| formula | symmetry | theory | heat of formation [eV/atom] |
|---|---|---|---|
| La3Hf4N3 | R-3m | DFT (r2SCAN) | -1.1 |